Relaxed structures from a DFT study of these cases:
- N on O's site with added F near the interface of amorphous HfO2 on amorphous In2O3
- N on O's site near the interface of amorphous HfO2 on amorphous In2O3

They can include metastable forms and reference structures, such as a clean host or a free molecule. Learned potentials proposed many of the starting structures, and made any amorphous part.

A periodic cell (FHf40In52NO157, charge +1, net moment 1 μB), relaxed in r2SCAN:
251
Lattice="11 0 0 0 11 0 0 0 26.2338" pbc="T T T"
O 9.536 7.148 0.246
Hf 7.722 8.146 0.19
Hf 5.634 5.468 0.32
O 5.84 9.466 0.274
O 0.004 4.586 0.43
In 1.837 5.693 0.501
O 3.933 6.427 0.503
In 9.853 0.249 0.629
O 1.075 0.857 0.572
O 7.752 0.876 0.739
O 2.73 3.689 1.003
O 2.774 9.677 1.1
In 4.288 8.285 1.348
In 5.742 0.356 1.389
In 0.774 2.932 1.455
O 3.793 1.28 1.595
O 6.564 7.15 1.62
O 8.685 9.338 1.642
In 10.736 8.297 1.842
O 9.93 1.984 1.922
In 7.966 2.872 2.048
O 1.521 7.21 2.043
O 5.597 4.617 2.116
In 2.122 0.157 2.424
O 6.137 2.034 2.614
In 4.204 3.097 2.665
O 1.018 4.732 2.947
O 0.197 10.177 3.033
O 8.272 4.702 3.13
O 5.652 10.199 3.246
O 1.401 1.947 3.33
O 4.28 7.494 3.337
In 7.509 9.206 3.298
In 6.5 5.962 3.439
In 10.183 5.35 3.662
In 2.387 6.403 3.744
O 10.063 7.483 3.744
In 10.318 1.392 3.949
O 8.281 1.97 4.101
O 3.49 4.514 4.201
O 7.119 7.622 4.48
O 2.683 10.515 4.464
In 6.406 0.958 4.551
O 4.432 2.066 4.571
In 1.559 3.598 4.725
O 10.431 3.39 4.805
In 4.271 9.028 4.798
In 0.748 9.466 4.949
O 7.951 10.404 4.937
O 2.247 7.983 5.222
O 6.442 5.062 5.416
In 8.306 3.611 5.474
O 1.249 5.562 5.61
In 8.893 7.539 5.606
O 10.764 0.393 5.723
O 9.248 5.523 5.714
In 4.849 3.761 5.798
In 3.296 0.942 5.903
O 5.115 10.747 6.133
O 6.702 2.418 6.214
O 1.798 2.342 6.426
O 10.348 8.824 6.457
O 4.628 7.946 6.611
In 8.986 10.508 6.695
In 2.643 6.677 6.966
In 10.721 5.038 7.11
O 4.203 5.2 7.246
In 6.017 6.371 7.151
O 7.596 7.863 7.212
F 2.662 9.922 7.152
O 4.199 2.345 7.372
O 9.588 3.175 7.435
In 0.166 1.67 7.544
In 5.968 1.359 7.846
In 5.636 9.357 7.926
N 1.595 10.454 7.945
O 1.561 4.889 8.129
O 7.329 10.741 8.076
O 10.027 0.159 8.4
O 10.189 6.624 8.426
In 2.971 3.508 8.558
O 7.287 5.163 8.612
O 1.812 7.549 8.641
In 0.18 8.838 8.595
O 4.567 10.995 9.029
In 8.227 7.148 9.124
O 5.888 7.645 9.114
O 1.448 2.093 9.355
In 8.645 3.482 9.36
O 6.573 2.381 9.583
O 9.432 8.885 9.719
In 2.541 0.307 9.844
In 0.86 5.936 9.805
O 10.442 4.333 9.93
In 8.558 10.832 10.004
O 4.01 4.155 10.191
In 5.998 4.489 10.169
O 1.23 9.868 10.509
O 9.275 1.814 10.648
O 6.6 10.018 10.822
In 5.521 0.837 10.868
In 0.282 2.849 11.102
O 7.868 7.302 11.207
In 5.627 8.002 11.176
O 7.797 4.261 11.297
O 3.516 7.396 11.284
O 3.56 1.153 11.439
O 0.39 7.121 11.446
O 1.644 4.717 11.541
O 5.701 5.891 11.723
In 9.635 8.265 11.839
In 1.939 8.534 11.948
In 3.644 5.396 11.998
O 8.983 10.288 12.065
O 6.688 1.201 12.499
In 8.233 2.596 12.45
O 0.91 1.571 12.736
In 7.623 5.855 12.761
O 10.195 3.678 12.866
In 0.166 5.506 12.962
In 2.975 2.289 13.125
O 4.447 3.702 13.131
O 5.807 8.673 13.191
In 7.147 10.269 13.226
O 0.167 9.022 13.303
O 9.451 6.784 13.425
In 10.425 10.964 13.374
O 3.109 9.079 13.577
O 9.238 1.579 14.024
O 7.195 3.528 14.179
O 1.589 3.909 14.209
O 3.949 6.092 14.166
O 3.621 1.03 14.637
Hf 0.09 2.649 14.615
O 6.66 6.058 14.588
O 0.758 6.431 14.74
Hf 4.518 8.101 14.736
O 8.748 9.332 14.668
Hf 5.378 4.339 14.826
In 2.232 10.444 14.848
O 6.875 0.371 15.145
O 0.477 0.55 15.142
Hf 10.421 8.037 15.148
Hf 2.411 5.522 15.532
Hf 7.918 2.227 15.625
O 9.671 3.66 15.649
O 1.189 8.831 15.719
O 6.179 8.46 15.845
O 3.572 3.872 15.929
O 3.856 9.762 16.095
Hf 4.915 0.636 16.207
O 5.886 2.625 16.26
O 9.21 6.552 16.268
O 3.332 7.189 16.34
Hf 7.134 6.857 16.46
Hf 8.069 10.089 16.483
O 9.122 0.852 16.591
O 0.879 2.457 16.602
O 5.686 5.377 16.725
O 10.038 9.39 16.894
Hf 9.386 4.758 17.294
Hf 0.074 0.778 17.41
O 1.718 5.069 17.371
Hf 2.263 8.537 17.39
O 8.031 3.25 17.476
O 6.248 10.744 17.486
O 3.656 1.192 17.639
Hf 2.556 3.137 17.656
O 7.833 8.389 17.762
O 1.519 10.436 17.86
Hf 6.233 4.003 18.014
O 0.648 7.5 18.123
O 7.646 5.632 18.249
O 4.387 3.467 18.555
O 10.597 4.467 18.795
Hf 9.911 8.633 18.807
O 8.482 10.394 18.819
O 10.069 1.578 19.042
O 1.485 1.687 18.955
Hf 6.571 9.688 19.125
O 3.156 9.06 19.201
Hf 2.919 0.169 19.372
Hf 1.2 5.84 19.368
O 5.835 7.849 19.356
O 2.122 3.907 19.641
O 3.141 6.284 19.558
O 9.062 7.198 19.898
O 4.959 10.727 19.91
Hf 0.231 2.942 20.137
O 6.132 4.474 20.087
Hf 7.148 6.41 20.208
O 10.511 9.91 20.234
Hf 8.938 0.609 20.431
Hf 4.088 3.682 20.526
Hf 4.028 7.682 20.493
O 7.205 1.807 20.593
O 0.514 7.421 20.643
O 3.67 1.715 20.781
O 7.186 10.25 21.059
O 0.283 4.916 21.19
O 1.931 10.767 21.21
O 9.579 2.497 21.349
O 8.427 5.141 21.288
Hf 5.623 0.786 21.528
O 5.482 6.66 21.494
Hf 0.855 9.105 21.71
Hf 7.453 3.495 21.836
Hf 9.907 6.532 21.83
O 1.09 2.474 21.998
O 3.197 4.731 21.988
O 7.803 7.603 21.986
O 2.797 8.078 22.031
O 5.372 2.859 22.152
O 9.339 0.125 22.374
O 10.023 8.527 22.623
O 4.267 10.931 22.73
Hf 2.476 1.069 22.82
Hf 8.057 9.562 22.878
Hf 1.323 4.45 23.021
O 6.465 4.787 23.201
O 0.67 6.468 23.202
Hf 10.241 1.793 23.289
Hf 6.482 6.811 23.358
O 6.799 0.328 23.524
O 8.217 2.785 23.521
Hf 4.449 4.398 23.617
O 6.176 8.839 23.648
O 0.826 0.605 23.836
O 2.997 2.827 23.818
O 1.171 9.05 23.798
O 9.237 6.281 23.886
O 4.561 6.441 23.944
O 10.765 3.662 24.015
Hf 2.638 7.321 23.984
O 2.501 5.234 24.52
Hf 5.045 10.316 24.53
Hf 10.489 7.877 24.66
O 8.607 9.02 24.787
O 3.156 0.433 24.864
O 3.54 8.914 24.914
O 9.376 1.136 25.026
Hf 7.447 1.775 25.105
In 9.422 4.765 25.337
O 6.908 6.564 25.391
O 4.994 3.876 25.51
Hf 1.788 10.095 25.533
O 5.5 1.128 25.589
O 1.297 7.397 25.593
In 3.546 2.242 25.875
O 7.844 3.629 26.207
O 10.888 9.506 26.23

A periodic cell (FHf40In52NO157, charge +1, net moment 1 μB), relaxed in r2SCAN:
251
Lattice="11 0 0 0 11 0 0 0 26.2338" pbc="T T T"
O 10.882 9.462 0.033
O 9.519 7.118 0.238
Hf 7.738 8.134 0.205
O 5.845 9.464 0.259
O 10.992 4.535 0.41
Hf 5.579 5.444 0.351
In 1.791 5.663 0.442
In 9.834 0.216 0.575
O 1.073 0.786 0.577
O 3.89 6.407 0.634
O 7.734 0.861 0.719
O 2.736 3.644 0.995
O 2.777 9.606 1.113
In 5.752 0.324 1.386
In 0.779 2.874 1.421
In 4.364 8.297 1.393
O 3.788 1.219 1.599
O 6.523 7.221 1.708
O 8.693 9.329 1.671
O 9.914 1.945 1.857
In 10.717 8.312 1.944
In 7.949 2.831 2.018
O 1.425 7.131 2.037
O 5.59 4.607 2.151
In 2.132 0.079 2.445
O 6.109 2.002 2.622
In 4.211 3.008 2.702
O 1.073 4.641 2.916
O 8.343 4.66 3.039
O 0.216 10.134 3.194
O 5.699 10.137 3.241
O 1.35 1.853 3.293
In 7.546 9.09 3.347
In 6.667 5.881 3.438
O 4.129 7.614 3.42
In 2.555 6.223 3.496
In 10.234 5.283 3.69
O 9.876 7.364 3.685
In 10.246 1.32 3.865
O 8.236 1.929 4.051
O 3.479 4.404 4.215
O 2.775 10.507 4.44
In 6.388 0.907 4.56
O 7.105 7.542 4.586
O 4.374 1.95 4.661
O 10.392 3.327 4.712
In 1.544 3.446 4.668
In 4.422 9.096 4.859
O 7.963 10.367 4.938
In 0.877 9.816 5.24
O 6.453 4.929 5.36
In 8.336 3.516 5.491
O 0.79 5.351 5.498
O 1.71 6.48 5.462
In 9.009 7.497 5.65
O 10.656 0.541 5.746
In 4.843 3.671 5.831
O 9.157 5.452 5.848
F 2.46 8.603 6.016
In 3.258 0.833 6.143
O 6.715 2.337 6.215
O 5.183 10.666 6.181
O 1.821 2.505 6.492
O 10.418 8.871 6.461
O 4.776 7.858 6.617
In 8.995 10.49 6.704
In 6.202 6.292 7.05
O 7.677 7.912 7.231
In 10.614 4.954 7.332
O 4.346 5.162 7.297
In 2.921 6.788 7.269
O 9.539 3.047 7.414
O 4.228 2.318 7.464
N 1.899 10.717 7.519
In 0.216 1.664 7.556
In 6.018 1.332 7.874
In 5.797 9.288 7.936
O 1.661 5.091 8.067
O 7.432 10.753 8.113
O 10.151 0.083 8.415
O 10.215 6.659 8.447
In 2.959 3.57 8.535
O 7.362 5.159 8.588
In 0.362 9.167 8.624
O 1.864 7.721 8.772
O 4.723 10.908 8.994
O 5.972 7.596 9.146
In 8.296 7.184 9.156
O 1.494 2.121 9.328
In 8.633 3.422 9.355
In 2.642 0.269 9.578
O 6.612 2.389 9.59
O 10.524 4.286 9.671
In 0.864 6.056 9.795
O 9.556 8.889 9.757
In 8.639 10.804 10.027
In 6.021 4.537 10.127
O 4.029 4.197 10.174
O 1.303 9.978 10.499
O 9.337 1.804 10.642
In 5.583 0.782 10.849
O 6.685 9.984 10.84
In 0.335 2.907 11.046
O 7.92 7.301 11.237
In 5.684 7.986 11.201
O 3.598 1.095 11.283
O 7.843 4.269 11.254
O 3.564 7.408 11.291
O 1.634 4.744 11.474
O 0.45 7.151 11.502
O 5.738 5.87 11.747
In 9.681 8.279 11.87
In 1.992 8.601 11.895
In 3.653 5.4 11.981
O 9.024 10.31 12.095
In 8.254 2.601 12.424
O 6.712 1.198 12.492
O 0.976 1.648 12.719
O 10.217 3.712 12.783
In 7.674 5.83 12.772
In 3.069 2.181 12.985
In 0.222 5.53 12.999
O 4.407 3.701 13.124
O 5.818 8.695 13.203
In 7.188 10.269 13.244
In 10.519 0.043 13.295
O 0.19 9.077 13.319
O 9.489 6.789 13.445
O 3.114 9.098 13.57
O 9.277 1.614 14
O 7.195 3.552 14.134
O 1.534 4.042 14.22
O 3.973 6.101 14.173
O 3.659 1.027 14.588
Hf 0.118 2.7 14.597
O 6.694 6.067 14.589
Hf 4.519 8.122 14.734
O 8.713 9.303 14.699
Hf 5.369 4.363 14.809
O 0.783 6.515 14.766
In 2.243 10.461 14.846
O 6.894 0.402 15.141
O 0.507 0.595 15.114
Hf 10.433 8.08 15.151
Hf 2.414 5.557 15.539
Hf 7.932 2.261 15.594
O 9.675 3.704 15.614
O 1.191 8.884 15.744
O 3.565 3.891 15.923
O 6.156 8.466 15.866
O 3.861 9.794 16.094
Hf 4.922 0.659 16.194
O 5.893 2.658 16.232
O 9.232 6.586 16.287
O 3.335 7.226 16.342
Hf 7.143 6.879 16.45
Hf 8.076 10.127 16.485
O 9.13 0.892 16.573
O 0.875 2.491 16.591
O 5.684 5.398 16.71
O 10.052 9.457 16.909
Hf 9.396 4.784 17.28
Hf 0.077 0.795 17.391
O 8.034 3.28 17.447
O 1.725 5.1 17.381
Hf 2.264 8.562 17.4
O 6.246 10.766 17.476
O 3.656 1.218 17.618
Hf 2.558 3.162 17.645
O 7.843 8.415 17.76
O 1.526 10.461 17.873
Hf 6.235 4.027 17.997
O 0.647 7.529 18.141
O 7.644 5.652 18.244
O 4.388 3.49 18.55
O 10.598 4.484 18.791
Hf 9.898 8.653 18.799
O 8.467 10.424 18.815
O 1.488 1.714 18.941
O 10.076 1.579 19.035
Hf 6.564 9.705 19.116
O 3.165 9.077 19.21
Hf 2.918 0.192 19.364
Hf 1.198 5.859 19.374
O 5.837 7.862 19.367
O 2.12 3.926 19.643
O 3.144 6.293 19.578
O 9.058 7.212 19.901
O 4.959 10.756 19.895
Hf 0.23 2.955 20.125
O 6.13 4.491 20.083
Hf 7.143 6.424 20.212
O 10.49 9.915 20.241
Hf 8.933 0.621 20.424
Hf 4.08 3.703 20.52
Hf 4.031 7.696 20.502
O 7.197 1.814 20.59
O 0.513 7.43 20.668
O 3.666 1.734 20.775
O 7.174 10.251 21.058
O 0.277 4.928 21.19
O 1.923 10.779 21.2
O 9.574 2.507 21.335
O 8.422 5.15 21.29
Hf 5.611 0.799 21.521
O 5.481 6.673 21.519
Hf 0.84 9.124 21.716
Hf 7.443 3.503 21.824
Hf 9.893 6.545 21.833
O 1.085 2.488 21.992
O 3.19 4.741 22.002
O 7.8 7.605 21.994
O 2.789 8.087 22.034
O 5.365 2.872 22.149
O 9.322 0.133 22.368
O 10.011 8.537 22.641
O 4.257 10.935 22.723
Hf 2.459 1.068 22.821
Hf 8.046 9.565 22.876
Hf 1.304 4.451 23.014
O 6.462 4.784 23.215
O 0.632 6.461 23.228
Hf 10.228 1.802 23.271
Hf 6.496 6.8 23.385
O 6.785 0.324 23.52
O 8.2 2.778 23.504
Hf 4.444 4.39 23.62
O 6.172 8.831 23.648
O 0.801 0.612 23.813
O 3.001 2.815 23.825
O 1.164 9.052 23.801
O 9.182 6.29 23.89
O 10.741 3.671 24.003
O 4.563 6.428 23.986
Hf 2.639 7.322 23.97
O 2.486 5.232 24.525
Hf 5.034 10.307 24.518
Hf 10.479 7.869 24.671
O 8.593 9.027 24.808
O 3.131 0.4 24.866
O 3.55 8.892 24.907
O 9.357 1.131 25.004
Hf 7.428 1.769 25.084
In 9.395 4.765 25.34
O 4.977 3.875 25.522
O 6.863 6.561 25.453
O 5.483 1.122 25.582
O 1.31 7.412 25.583
Hf 1.794 10.04 25.565
In 3.546 2.206 25.877
O 7.821 3.61 26.19

A periodic cell (FHf40In52NO157, charge +1, net moment 1 μB), relaxed in r2SCAN:
251
Lattice="11 0 0 0 11 0 0 0 26.2338" pbc="T T T"
O 9.55 7.149 0.243
Hf 7.729 8.143 0.194
Hf 5.68 5.45 0.329
O 5.846 9.454 0.283
O 0.021 4.587 0.419
In 1.857 5.69 0.49
O 3.967 6.407 0.496
In 9.861 0.256 0.626
O 1.087 0.862 0.572
O 7.76 0.888 0.738
O 2.742 3.689 1.005
O 2.775 9.688 1.093
In 4.269 8.279 1.319
In 5.758 0.35 1.398
In 0.784 2.94 1.458
O 3.808 1.278 1.595
O 6.623 7.105 1.61
O 8.706 9.35 1.631
In 10.759 8.3 1.833
O 9.944 1.99 1.915
O 1.559 7.225 2.029
In 7.976 2.872 2.054
O 5.613 4.611 2.129
In 2.139 0.164 2.429
O 6.146 2.033 2.621
In 4.215 3.096 2.668
O 1.024 4.752 2.934
O 0.215 10.182 3.036
O 8.274 4.689 3.18
O 1.417 1.955 3.337
O 4.327 7.501 3.315
In 7.575 9.217 3.314
O 5.71 10.205 3.259
In 6.493 5.981 3.449
In 10.197 5.373 3.683
In 2.423 6.406 3.725
O 10.075 7.505 3.745
In 10.339 1.39 3.947
O 8.302 1.94 4.082
O 3.497 4.531 4.193
O 7.145 7.634 4.485
O 2.724 10.499 4.453
In 6.431 0.947 4.554
O 4.432 2.073 4.571
In 1.557 3.63 4.718
O 10.425 3.402 4.782
In 4.316 9.034 4.794
In 0.79 9.446 4.934
O 8.028 10.394 4.958
O 2.294 7.964 5.201
In 8.307 3.623 5.42
O 6.427 5.09 5.42
O 1.207 5.589 5.597
In 8.908 7.552 5.633
O 10.835 0.415 5.728
O 9.24 5.53 5.734
In 4.851 3.773 5.795
In 3.296 0.969 5.902
O 5.205 10.762 6.128
O 6.725 2.44 6.179
O 1.819 2.505 6.464
O 10.406 8.807 6.468
O 4.644 7.982 6.62
In 9.088 10.518 6.698
In 2.612 6.674 6.962
In 10.716 5.015 7.118
O 4.183 5.226 7.233
In 6.003 6.378 7.154
O 7.593 7.896 7.225
F 1.995 9.692 7.22
O 4.254 2.384 7.372
O 9.606 3.122 7.432
N 2.341 0.001 7.609
In 0.227 1.679 7.553
In 6.007 1.355 7.799
In 5.76 9.353 7.886
O 1.557 4.91 8.134
O 7.463 10.797 8.086
O 10.152 6.596 8.443
O 10.284 10.987 8.406
In 2.966 3.512 8.518
O 7.272 5.154 8.602
O 1.762 7.537 8.638
In 0.159 8.833 8.658
O 4.665 10.962 8.986
In 8.204 7.122 9.146
O 5.909 7.641 9.116
In 8.645 3.472 9.34
O 1.481 2.073 9.366
O 6.593 2.381 9.548
In 2.574 0.264 9.819
In 0.834 5.919 9.816
O 9.399 8.852 9.759
O 10.455 4.287 9.913
In 8.626 10.816 10.013
O 3.998 4.118 10.186
In 5.987 4.465 10.159
O 1.276 9.796 10.386
O 9.291 1.788 10.604
In 5.571 0.831 10.805
O 6.617 9.998 10.832
In 0.308 2.825 11.107
O 7.851 7.273 11.237
In 5.615 7.977 11.173
O 7.798 4.245 11.278
O 3.506 7.381 11.274
O 3.611 1.062 11.41
O 1.636 4.719 11.543
O 0.368 7.111 11.453
O 5.69 5.861 11.721
In 9.608 8.244 11.875
In 1.92 8.527 11.921
In 3.632 5.381 11.988
O 8.969 10.282 12.087
In 8.252 2.584 12.426
O 6.677 1.226 12.474
O 0.986 1.624 12.762
O 10.189 3.666 12.847
In 7.615 5.814 12.772
In 0.173 5.494 12.985
In 3.021 2.232 13.06
O 4.428 3.69 13.132
O 5.791 8.657 13.183
In 7.082 10.28 13.175
O 0.166 8.992 13.312
O 9.444 6.756 13.452
O 3.099 9.054 13.557
In 10.234 10.823 13.629
O 9.234 1.597 14.023
O 7.194 3.53 14.165
O 1.542 3.991 14.238
O 3.951 6.085 14.169
O 3.634 1.015 14.618
Hf 0.117 2.646 14.584
O 6.649 6.052 14.596
Hf 4.514 8.096 14.735
O 8.784 9.371 14.655
Hf 5.369 4.332 14.825
O 0.762 6.452 14.763
In 2.23 10.44 14.803
O 6.872 0.36 15.127
O 0.487 0.551 15.157
Hf 10.439 7.995 15.178
Hf 2.413 5.519 15.535
Hf 7.918 2.23 15.615
O 9.674 3.646 15.642
O 1.187 8.856 15.721
O 6.2 8.464 15.825
O 3.568 3.864 15.928
O 3.851 9.761 16.078
Hf 4.911 0.632 16.2
O 5.884 2.62 16.249
O 9.196 6.539 16.274
O 3.337 7.198 16.342
Hf 7.123 6.848 16.469
Hf 8.051 10.08 16.491
O 9.123 0.835 16.573
O 0.89 2.46 16.591
O 5.676 5.366 16.73
O 10.019 9.357 16.892
Hf 9.386 4.741 17.286
Hf 0.08 0.794 17.413
O 1.726 5.07 17.378
Hf 2.267 8.551 17.382
O 8.028 3.238 17.472
O 6.243 10.742 17.483
O 3.649 1.183 17.63
Hf 2.557 3.138 17.655
O 7.818 8.383 17.767
O 1.498 10.436 17.883
Hf 6.233 3.994 18.017
O 0.652 7.499 18.105
O 7.643 5.62 18.25
O 4.39 3.451 18.557
O 10.599 4.468 18.788
Hf 9.92 8.633 18.813
O 8.48 10.396 18.811
O 10.063 1.589 19.036
O 1.483 1.696 18.954
Hf 6.569 9.691 19.129
O 3.163 9.069 19.193
Hf 2.917 0.173 19.374
Hf 1.202 5.844 19.359
O 5.831 7.853 19.352
O 2.124 3.911 19.643
O 3.141 6.288 19.555
O 9.058 7.201 19.895
O 4.96 10.735 19.912
Hf 0.23 2.949 20.138
O 6.128 4.474 20.087
Hf 7.146 6.411 20.204
O 10.504 9.921 20.238
Hf 8.941 0.611 20.428
Hf 4.088 3.683 20.528
Hf 4.026 7.687 20.487
O 7.206 1.812 20.593
O 0.505 7.436 20.624
O 3.667 1.717 20.787
O 7.191 10.254 21.058
O 0.282 4.923 21.185
O 1.928 10.773 21.209
O 9.581 2.499 21.349
O 8.428 5.144 21.284
Hf 5.626 0.79 21.531
O 5.481 6.667 21.484
Hf 0.855 9.111 21.708
Hf 7.452 3.5 21.837
Hf 9.907 6.537 21.826
O 1.092 2.481 21.996
O 3.199 4.735 21.986
O 7.805 7.605 21.986
O 2.794 8.089 22.022
O 5.374 2.861 22.155
O 9.339 0.133 22.375
O 10.025 8.532 22.619
O 4.269 10.932 22.73
Hf 2.481 1.077 22.819
Hf 8.063 9.566 22.88
Hf 1.326 4.456 23.016
O 6.462 4.798 23.194
O 0.684 6.48 23.186
Hf 10.243 1.801 23.288
Hf 6.472 6.822 23.351
O 6.801 0.338 23.525
O 8.218 2.798 23.525
Hf 4.449 4.405 23.619
O 6.177 8.851 23.642
O 0.829 0.614 23.838
O 3 2.833 23.818
O 1.174 9.059 23.795
O 9.257 6.284 23.883
O 4.552 6.453 23.923
O 10.768 3.67 24.01
Hf 2.637 7.329 23.975
O 2.505 5.239 24.518
Hf 5.048 10.322 24.53
Hf 10.494 7.883 24.657
O 8.614 9.021 24.785
O 3.163 0.442 24.859
O 3.543 8.918 24.917
O 9.377 1.149 25.026
Hf 7.447 1.784 25.106
In 9.431 4.772 25.339
O 6.912 6.573 25.374
O 5.01 3.873 25.505
Hf 1.79 10.11 25.529
O 5.508 1.123 25.596
O 1.302 7.396 25.588
In 3.558 2.244 25.877
O 7.838 3.654 26.218
O 10.896 9.512 26.225

A periodic cell (FHf40In52NO157, charge +2), relaxed in r2SCAN:
251
Lattice="11 0 0 0 11 0 0 0 26.2338" pbc="T T T"
O 10.882 9.496 0.036
O 9.518 7.137 0.247
Hf 7.724 8.144 0.21
Hf 5.631 5.46 0.336
O 5.843 9.475 0.267
O 10.992 4.574 0.443
In 1.834 5.676 0.519
O 3.926 6.427 0.503
In 9.817 0.247 0.614
O 1.068 0.821 0.594
O 7.723 0.909 0.74
O 2.717 3.679 1.006
O 2.764 9.632 1.154
In 5.734 0.349 1.401
In 0.766 2.9 1.432
In 4.336 8.277 1.367
O 3.78 1.266 1.599
O 6.545 7.161 1.629
O 8.686 9.374 1.642
O 9.914 1.976 1.901
In 10.737 8.362 1.924
In 7.935 2.855 2.049
O 5.568 4.604 2.123
O 1.478 7.182 2.074
In 2.133 0.143 2.475
O 6.105 2.018 2.654
In 4.186 3.065 2.707
O 1.002 4.757 2.933
O 8.213 4.675 3.137
O 0.23 10.182 3.166
O 5.664 10.162 3.231
O 1.383 1.956 3.316
O 4.287 7.458 3.344
In 7.534 9.183 3.317
In 6.438 5.969 3.46
In 10.131 5.347 3.598
O 9.928 7.448 3.668
In 2.389 6.422 3.784
In 10.301 1.376 3.924
O 8.271 1.95 4.082
O 3.481 4.504 4.195
O 7.099 7.612 4.503
O 2.769 10.529 4.466
In 6.375 0.928 4.566
O 4.358 2.012 4.636
In 1.557 3.599 4.704
O 10.419 3.409 4.765
In 4.306 9.011 4.805
O 7.967 10.396 4.943
In 0.896 9.634 5.166
O 2.282 8.007 5.255
In 8.273 3.624 5.417
O 6.406 5.023 5.411
O 1.273 5.583 5.587
In 8.918 7.564 5.598
O 9.23 5.535 5.667
O 10.735 0.498 5.757
In 4.807 3.719 5.817
In 3.248 0.878 6.073
O 5.185 10.71 6.134
O 6.702 2.41 6.185
O 1.808 2.473 6.458
O 10.376 8.85 6.479
O 4.708 7.851 6.55
In 9.024 10.526 6.691
In 10.73 5.017 7.017
In 2.65 6.705 6.981
In 6.047 6.319 7.133
O 7.605 7.896 7.197
O 4.177 5.179 7.27
O 4.224 2.328 7.436
O 9.567 3.182 7.421
In 0.167 1.752 7.534
F 3.073 9.444 7.503
N 2.03 10.52 7.472
In 6.033 1.36 7.828
In 5.726 9.332 7.82
O 1.525 4.925 8.135
O 7.444 10.768 8.104
O 10.194 0.112 8.406
O 10.073 6.422 8.433
In 2.959 3.553 8.527
O 7.262 5.172 8.61
O 1.62 7.547 8.587
In 0.335 9.183 8.59
O 4.742 10.976 8.98
In 8.23 7.188 9.105
O 5.913 7.671 9.091
O 1.47 2.075 9.313
In 8.642 3.506 9.347
In 2.661 0.287 9.57
O 6.619 2.406 9.559
O 9.531 8.867 9.7
In 0.745 5.944 9.785
O 10.438 4.277 9.988
In 8.646 10.815 10.005
O 3.998 4.114 10.205
In 5.98 4.479 10.151
O 1.358 9.909 10.389
O 9.29 1.802 10.626
In 5.582 0.838 10.799
O 6.628 9.998 10.889
In 0.326 2.786 11.104
In 5.619 8.005 11.133
O 7.872 7.321 11.193
O 3.506 7.416 11.232
O 3.597 1.048 11.297
O 7.778 4.261 11.302
O 1.633 4.716 11.525
O 0.404 7.115 11.463
O 5.675 5.901 11.694
In 9.653 8.264 11.82
In 1.919 8.578 11.869
In 3.615 5.392 11.964
O 8.982 10.283 12.075
In 8.257 2.589 12.433
O 6.666 1.234 12.481
In 7.609 5.866 12.718
O 1.022 1.642 12.783
O 10.191 3.658 12.86
In 3.08 2.166 12.966
In 0.19 5.49 12.971
O 4.414 3.686 13.117
O 5.768 8.64 13.177
In 7.08 10.273 13.152
O 0.176 9.007 13.301
O 9.445 6.768 13.418
O 3.054 9.053 13.55
In 10.217 10.807 13.655
O 9.236 1.584 14.034
O 3.908 6.089 14.14
O 7.179 3.452 14.2
O 1.499 4.05 14.253
O 6.63 5.985 14.543
O 3.664 0.986 14.576
Hf 0.126 2.654 14.569
O 8.779 9.367 14.645
Hf 4.439 8.074 14.686
Hf 5.363 4.269 14.812
O 0.762 6.481 14.768
In 2.201 10.463 14.773
O 6.878 0.325 15.125
Hf 10.383 7.938 15.149
O 0.484 0.571 15.176
Hf 2.4 5.502 15.528
Hf 7.925 2.185 15.635
O 9.662 3.585 15.677
O 6.177 8.419 15.709
O 1.083 8.93 15.763
O 3.561 3.843 15.918
O 3.797 9.754 16.085
Hf 4.901 0.631 16.2
O 9.133 6.45 16.208
O 5.869 2.579 16.264
O 3.302 7.212 16.315
Hf 7.096 6.778 16.405
Hf 8.034 10.045 16.482
O 9.155 0.756 16.596
O 0.921 2.5 16.586
O 5.663 5.323 16.707
O 9.878 9.035 16.935
Hf 9.361 4.713 17.297
Hf 0.094 0.88 17.44
O 1.768 5.074 17.397
Hf 2.298 8.599 17.365
O 8.014 3.2 17.499
O 6.254 10.769 17.486
O 3.592 1.134 17.613
Hf 2.573 3.147 17.663
O 7.567 8.382 17.658
Hf 6.231 3.978 18.03
O 1.317 10.381 18.009
O 0.752 7.48 18.111
O 7.625 5.619 18.238
O 4.404 3.398 18.57
O 10.612 4.492 18.779
O 8.539 10.288 18.829
O 10.043 1.624 19.041
O 1.479 1.718 18.964
Hf 10.148 8.651 18.965
Hf 6.575 9.706 19.138
O 3.176 9.088 19.174
Hf 2.906 0.187 19.414
Hf 1.24 5.849 19.353
O 5.819 7.888 19.402
O 3.17 6.292 19.603
O 2.135 3.922 19.65
O 9.025 7.301 19.849
O 4.957 10.746 19.925
O 6.117 4.5 20.086
Hf 0.222 2.981 20.151
Hf 7.137 6.437 20.205
Hf 8.94 0.607 20.439
O 10.529 10.02 20.372
Hf 4.088 3.694 20.539
Hf 4.022 7.72 20.52
O 7.201 1.827 20.589
O 0.45 7.542 20.579
O 3.657 1.726 20.796
O 7.196 10.276 21.061
O 0.288 4.977 21.173
O 1.955 10.775 21.24
O 8.44 5.174 21.254
O 9.575 2.522 21.351
Hf 5.625 0.805 21.549
O 5.479 6.689 21.499
Hf 7.458 3.521 21.823
Hf 9.888 6.582 21.843
Hf 0.869 9.151 21.8
O 1.089 2.519 22
O 3.192 4.741 21.996
O 7.812 7.612 21.991
O 2.773 8.102 22.052
O 5.373 2.877 22.151
O 9.285 0.181 22.404
O 10.013 8.565 22.662
O 4.258 10.959 22.747
Hf 2.471 1.101 22.843
Hf 8.048 9.593 22.901
Hf 1.313 4.487 23.016
O 6.462 4.817 23.176
O 0.673 6.522 23.171
Hf 10.226 1.831 23.296
Hf 6.477 6.834 23.371
O 6.781 0.351 23.53
O 8.197 2.816 23.518
Hf 4.448 4.416 23.618
O 6.163 8.863 23.632
O 0.798 0.625 23.807
O 3.006 2.842 23.833
O 9.242 6.299 23.883
O 4.553 6.459 23.939
O 1.17 9.069 23.861
O 10.752 3.706 24.013
Hf 2.635 7.335 24.017
O 2.489 5.25 24.519
Hf 5.034 10.329 24.541
Hf 10.477 7.893 24.696
O 8.592 9.043 24.811
O 3.13 0.44 24.884
O 3.542 8.921 24.947
O 9.357 1.178 25.036
Hf 7.423 1.812 25.106
In 9.406 4.795 25.36
O 6.895 6.575 25.396
O 5.001 3.884 25.502
O 5.485 1.14 25.596
O 1.282 7.373 25.613
Hf 1.798 10.095 25.602
In 3.558 2.252 25.886
O 7.817 3.659 26.214
